## TaBeB(1 1 2) slab (C2/m)
r2SCAN results
surface energy σ: 3.37 J/m²

## Zn3CoS4(3 3 1) slab (P-43m)
r2SCAN results
remark: may be polar
surface energy σ: 0.78 J/m²